| formula | space group | case | method | result |
|---|---|---|---|---|
| Ta2VRu5 | Pbam | neutral V vacancy, 32-atom cell | DFT (r2SCAN) | DOS within ~0.4 eV of EF 0.619 states/eV per atom |
| HfTaW2Si2 | Fmm2 | Ti substituting for W, 25% Ti | HSE12 | DOS within ~0.4 eV of EF 0.403 states/eV per atom |
| CuIr5MoW5 | No. 6 | point defect Ta_W (site 5 of 5), substituted fraction x = 1/10 | hybrid DFT (HSE06) | DOS within ~0.4 eV of EF 0.461 states/eV per atom |
| Ba8GaFe3Se4 | Cm | - | DFT (PBEsol) | DOS within ~0.4 eV of EF 0.811 states/eV per atom; DOS spin polarization near EF -44.39 %; maximum local spin moment 2.265 μB; E_mix (ref. Ba2GaSe and Ba2FeSe, both Cmcm) -3.763 meV/atom |
| Ru4VNb3 | No. 123 | point defect Vac_Nb^{0} (14-fold site), supercell of 32 atoms | DFT (LDA) | DOS within ~0.4 eV of EF 0.881 states/eV per atom |
| V2LaSi2C | No. 123 | point defect Al_Si, substituted fraction x = 1/8 | DFT (PBEsol) | DOS within ~0.4 eV of EF 0.634 states/eV per atom |
| Al4Cu5Co | No. 12 | point defect Co_Cu^{0} (next to 5 Al, 2 Co and 4 Cu), supercell of 30 atoms | DFT (r2SCAN) | DOS within ~0.4 eV of EF 0.344 states/eV per atom; DOS spin polarization near EF -23.30 %; net μ_spin per cell 6.21 μB; maximum local spin moment 1.744 μB |
| GaInLa3 | No. 69 | - | hybrid DFT (HSE06) | DOS within ~0.4 eV of EF 0.663 states/eV per atom |